- orthorhombic Sb2Te3 (space group No. 62), two-dimensional crystal, 1 layer: PBE+D3(BJ) calculated smallest direct gap 0.825 eV
- hexagonal Sr2PtAgAs2 (space group No. 187), neutral platinum on the silver site, 24-atom cell, from the pure elements: DFT-PBEsol formation energy -0.58 eV
- monoclinic TiGeSi (space group No. 15): DFT-PBEsol density of states within about 0.2 eV of the Fermi level 0.358 states/eV per atom
- monoclinic MnFeS2O8 (space group No. 12): MACE-MPA-0 (machine-learned potential) bulk modulus 57 GPa
- orthorhombic CaCdZn (space group No. 46): RPBE+D3 density of states within about 0.2 eV of the Fermi level 0.563 states/eV per atom
- orthorhombic ordered Ni2Ge0.5Si0.5 (space group No. 31), (100) surface plane, 3.7 Å film: DFT-PBEsol mean distance to the nearest neighbour 2.357 Å, distance between the film's outermost nuclei 2.406 Å, shortest distance between two atoms 2.290 Å
- SnSb2Se2Te2 (space group R3m): vdW-DF-cx formation energy -0.26 eV/atom
- W2MoS3Se3 (space group Cm), sheet, 1 layer: SevenNet-0+D3(BJ) (machine-learned potential) cleavage energy 0.52 J/m2
- 2H-WTe2 (space group No. 194), neutral tungsten on the tellurium site, under +2.4% of biaxial strain in the (0001) plane, 24-atom cell, W-rich: DFT-PBEsol (remark: doubtful: it includes the strain energy of another functional's geometry) formation energy 4.68 eV
- pyrite-type SiP2 (space group No. 205), (001) surface plane, 5.7 Å film: DFT-PBE work function 4.73 eV
- PbGeSSe (space group Pmn21), (100) surface, 4.0 Å film: PET-OMAD-S (machine-learned potential) surface energy 0.27 J/m2
- tetragonal ScTaGe2Te2 (space group No. 99), neutral tellurium self-interstitial, 24-atom cell: DFT-PBEsol largest shift of a host atom 2.240 Å
- rhombohedral AlGaO3 (space group No. 148), (0001) surface plane, 8.8 Å film: SevenNet-0 (machine-learned potential) surface energy 0.89 J/m2
- tetragonal SiS2 (space group I-42d), (110) surface, 11.4 Å film: DFT-PBEsol electron affinity 4.32 eV
- rhombohedral HfSi2N4 (space group No. 160): B3LYP calculated band gap 4.15 eV
- hexagonal MoRu (space group No. 187), (11-20) surface plane, 5.5 Å film: DFT-PBE calculated band gap 0.00 eV; vs measured: bulk Mo0.5Ru0.5 (alloy): band gap 0 eV (a metal, no gap)